[DFT-r2SCAN] Pb₄Na₁₅ [I4̄3d] (remark: the magnetic order is undecided): largest atomic magnetic moment = 0.08 μ_B, magnetisation μ0M = 0.01 T, abs((N_↑ − N_↓)/(N_↑ + N_↓)) at EF = 37 %, E(lowest non-FM order) − E(FM) = 2 meV per magnetic atom